DFT results

- PbAl₂TiO₆ (C2/c, no. 15): HSE06 lattice parameter a 8.715 angstrom, b 11.09 angstrom, c-axis length 6.132 angstrom
- Ga-III (I4/mmm), (100) surface, 11.2 Å film: OFR2 E_surf 0.5 J/m^2; vs experiment: Ga (Cmce): mean surface energy = 0.77 J/m² (293 K)
- Cu₅Sn(100) surface (Cmmm, no. 65), 7.6 Å slab: HSE03 DOS within ~0.2 eV of EF 0.243 states/eV per atom
- Fe₂PtPd (P4/mmm, no. 123): GAM net spin moment 1.7 Bohr magnetons per atom
- LaPdIn₂, slab cut parallel to the (001) plane, with a thickness of about 11 Å: v2-sregTM DOS within ~0.2 eV of EF 0.611 states/eV per atom
- Ta₄Mo₃(0001) surface (R3̄m, no. 166), 6.5 Å slab: PBEsol (remark: doubtful) DOS within ~0.2 eV of EF 1.283 states/eV per atom
- Pd₈AuZn₂(100) surface (C2/m, no. 12), 13.1 Å slab: r2SCAN mean nearest-neighbour distance 2.613 angstrom, film thickness measured between the outermost atomic centers 12.01 angstrom, minimum atomic pair distance r_min 2.497 angstrom
- pyrite-type SiN₂(001) surface, 6.7 Å slab: HSEsol valence band maximum below the vacuum level 6.7 eV
- TaRu2RhAl2 (P4mm): r2SCAN+SOC DOS within ~0.4 eV of EF 0.535 states/eV per atom
- IrRhCoNi(112̄0) surface (R3m, no. 160), 6.6 Å slab: HSE06 DOS within ~0.2 eV of EF 0.389 states/eV per atom, spin polarisation of the electronic states near the Fermi level 12.72 %, highest spin magnetic moment among all atomic sites 2.270 Bohr magnetons
- Ge4S2SeTe (R3m), neutral S-on-Se antisite, 32-atom cell, from the pure elements: PBEsol (remark: doubtful: it relaxed to a cell whose proportions differ from the given one's by over 8%) defect formation enthalpy ΔHf 0.0 eV
- ScIrCoSn (F4̄3m, no. 216): r2SCAN+rVV10 calculated band gap 0.0 eV
- MnFe₃Au₈Zn₄ (Pm3̄m, no. 221): PBEsol DOS within ~0.4 eV of EF 0.679 states/eV per atom, spin polarisation of the electronic states near the Fermi level -58.01 %, highest spin magnetic moment among all atomic sites 3.740 Bohr magnetons, MAE (positive for easy axis) 0.000 meV atom⁻¹, K_MCA (> 0 for an easy axis) 0.000 MJ/m³, atomic orbital magnetic moment (most magnetic element) -0.018 Bohr magnetons
- Ni₂AuZn(100) surface (Pmmn, no. 59), 4.2 Å slab: r2SCAN mean nearest-neighbour distance 2.484 angstrom, film thickness measured between the outermost atomic centers 2.456 angstrom, minimum atomic pair distance r_min 2.370 angstrom
- In₅GaNP₄As (R3, no. 146): HSE06 heat of formation -0.3 eV atom⁻¹
- ScUCo3Ge (P63mc): HSE06 V/N 14 Å³ per atom